- orthorhombic YPd2 in Imma, #74, (011)-oriented surface: DFT-r2SCAN surface energy σ 1.16 J/m^2
- cubic YPt2Sn in Fm-3m, #225, (331)-oriented surface: DFT-r2SCAN surface energy σ 0.99 J/m^2
- B2 YMg in Pm-3m, (100) surface: DFT-r2SCAN surface energy σ 1.03 J/m^2
- cubic Y3Zn in Pm-3m, #221, (111)-oriented surface: DFT-r2SCAN (remark: perhaps lowered by a distortion) surface energy σ 0.90 J/m^2
- cubic ReO3 in Pm-3m, (110) surface: DFT-PBE surface energy σ 0.76 J/m^2
- trigonal Pd2ZnAl2 in P-3m1, #164, (11-20)-oriented surface: DFT-r2SCAN surface energy σ 1.37 J/m^2
- CrB-type ZrPd, (001)-oriented surface: DFT-r2SCAN surface energy σ 1.84 J/m^2
- tetragonal ZrPd2Si2 in I4/mmm, #139, (114)-oriented surface: DFT-r2SCAN surface energy σ 1.67 J/m^2
- cubic La3Zn in Pm-3m, #221, (100)-oriented surface: DFT-r2SCAN surface energy σ 0.79 J/m^2
- tetragonal Ti2MoAl in I4/mmm, #139, (001)-oriented surface: DFT-r2SCAN surface energy σ 2.45 J/m^2